Computed values

At the PBEsol level, the radium strontium selenide RaSr₂Se₃ [P3̄m1, no. 164] (under biaxial strain of -1% in the (112̄0) plane) shows a static dielectric constant of 12.2.